Computed values

crystal  method  remark  formation energy [eV per atom]
A15 Cr3Pt  r2SCAN+rVV10  doubtful: a missing or small moment may come from starting with too little spin, or none  0.19